ordered AlSe0.5S0.5 [P2_1/m] by r²SCAN+D3(BJ) -> mean distance d_avg of the 4 nearest atoms from the Al site 2.423 Å